DFT results

formula, system, method, remark, "surface energy γ (mean of both faces, relative to the crystal and free HF at 0 K) [J/m^2]", "energy above the monoclinic bulk (space group P21/c), with HF referenced to the free molecule at 0 K [meV per cation]", energy of the uncleaved crystal above the bulk monoclinic phase (space group P21/c) [meV per cation], "integral adsorption energy per HF, starting from the uncovered film (negative for exothermic uptake) [eV]"
free-standing (010) slab of polar orthorhombic (Pca21) HfO2 with 6 cation layers, "polar c axis, coverage of 2 HF per 26 Å² on each face", r2SCAN on r2SCAN+rVV10 geometries, not checked against measurements, -0.9, -187.6, 61.7, -2.457